{"compound": "pristine Mo(110) compared with an amorphous Si₃N₄ surface carrying 4.3 NH₂ and 4.3 NH groups per nm²", "system": "initial uptake of Mo(CO)6 after the inhibitor butanal (100 Pa; a full layer wherever it stays), precursor gas at 10 Pa", "method": "transition-state theory on optB88-vdW//r²SCAN+rVV10 (no better than guessing on published processes)", "remark": "r2SCAN+rVV10 missed its lab check on sticking probabilities; first steps on ideal surfaces, not a film's selectivity; one patch of a glass that a learned potential made; the slab has a lower form; this approach missed its lab check on selectivity; uptake on Mo(110) may be too low", "log10[uptake rate on Mo(110) / uptake rate on Si₃N₄] at 150 °C": -36.4, "log10[uptake rate on Mo(110) / uptake rate on Si₃N₄] at 250 °C": -30.0, "log10[uptake rate on Mo(110) / uptake rate on Si₃N₄] at 350 °C": -25.7}